compound  space group  case  theory  result
BeBrCl  Ima2  -  rev-vdW-DF2  computed bandgap 5.62 eV
trigonal lutetium fluoride (LuF₃)  P-3c1  (0001) facet, film thickness 10.3 Å  optB88-vdW  EA 2.14 eV